Simulation summary

| crystal | system | method | remark | E_a of defect diffusion in charge state +1, 100–400 °C [eV] | log10 D_0 (cm²/s), q = +1, 100–400 °C |
|---|---|---|---|---|---|
| amorphous indium tin zinc oxide (In:Sn:Zn = 1:1:1 in atomic ratio) with interstitial hydrogen | independent structural model 1 with 150 atoms | HSE06 + transition-state theory with r2SCAN prefactors | a learned potential made the glass; the activation energy is too high, to judge by measurements on In-Ga-Zn oxides | 1.47 | -1.7 |
| interstitial H in amorphous SnO2 | 156-atom sample no. 1 | HSE06 (relaxed in HSE06) + transition-state theory with r2SCAN prefactors | a learned potential made the glass; the activation energy is too high, to judge by measurements on In-Ga-Zn oxides | 1.29 | -1.5 |